HSE06+D3 predicts that Al2Si4S11 in P-1, No. 2 has a density of 2.091 g/cm³, a mean distance to the nearest neighbour of 2.120 Å, a lattice constant a of 6.273 Å, a lattice constant b of 6.274 Å, a lattice constant c of 12.16 Å and a mean distance from the S site to its first shell of neighbours of 2.208 Å.
DFT (r2SCAN) gives Ni2FeGaN in P4/mmm, No. 123 a density of 7.994 g/cm³, a mean distance to the nearest neighbour of 2.037 Å, a lattice constant a of 3.759 Å, a lattice constant c of 3.777 Å and a mean distance from the Ni site to its 2 nearest neighbours of 1.880 Å.
r2SCAN+D3(BJ) predicts that Zr2V2SSe7 in P3m1, No. 156 has a calculated band gap of 0.00 eV.
AM05 gives a freestanding sheet of molybdenum(IV) telluride (MoTe2) (+0.8% in-plane biaxial strain) a density of states within about 0.2 eV of the Fermi level of 0.215 states/eV per atom, an energy relative to the unstrained cell of 1.724 meV/atom and a mean in-plane stress, positive in tension of 0.967 N/m.
DFT (r2SCAN) predicts that KMn2F7 in Cmmm (remark: doubtful) has a density of states within about 0.2 eV of the Fermi level of 0.072 states/eV per atom.
DFT (PBEsol) predicts that Sc2GeO5 in C2/c, No. 15 has an electron effective mass of 0.82 electron masses.
DFT (r2SCAN) gives Hf2Ge2TiO10 in R3m, No. 160 (in the Hf2Zr2TiO10 lattice) a hole mass (harmonic mean over directions) of 1.018 m_e.
hybrid DFT (HSE06) gives CsLiO8BrCl in R3m, No. 160 a calculated band gap of 4.77 eV.
PBEsol+SOC gives La3MnAlS7 in P63, No. 173 (alternating spin-up and spin-down (0001) planes) a magnetic moment of 0.00 μB per atom.
DFT (r2SCAN) predicts that KAsN2 in Fd-3m, No. 227 has a volume of 16.0 Å³ per atom.
DFT (PBEsol) gives WAu2 in P6/mmm, No. 191 a density of states within about 0.2 eV of the Fermi level of 0.971 states/eV per atom, a mean Fermi velocity of 2.824 10⁵ m/s, a shear modulus (Hill average) of 66.84 GPa, a Young's modulus (Hill average) of 183.3 GPa, an elastic constant C11 of 344.8 GPa and an elastic constant C12 of 215.0 GPa.
DFT (r2SCAN) predicts that μ-phase Ta6Ni7 has a formation energy of -0.25 eV per atom.
r2SCAN+SOC gives NpSn3 in P4/mmm, No. 123 a density of states within about 0.4 eV of the Fermi level of 0.692 states/eV per atom, a largest spin moment on one atom of 3.668 μB and a largest orbital moment on one atom, in size of 1.524 μB. In the lab, NpSn3 (AuCu3 type, Pm-3m) shows an ordered moment of 0.3 μB (for Np, Mössbauer resonance).
MS2 predicts that WNi2Ga in P4/mmm, No. 123 has a formation energy of -0.17 eV per atom.
MACE-MPA-0 (machine-learned potential) predicts that Pt4Ni2Pd3 in Immm, No. 71 has a shear modulus (Hill average) of 64.95 GPa, a Young's modulus (Hill average) of 176.3 GPa, a Poisson's ratio (Hill average) of 0.357, a longitudinal speed of sound in a polycrystal of 4.362 km/s, a transverse speed of sound in a polycrystal of 2.057 km/s and an elastic Debye temperature of 281.8 K.
DFT (LDA) predicts that Fe2Ni2OsIr7 in Cmm2, No. 35 has a density of states within about 0.4 eV of the Fermi level of 1.133 states/eV per atom, a spin polarisation near the Fermi level of 0.71 % and a largest spin moment on one atom of 2.322 μB.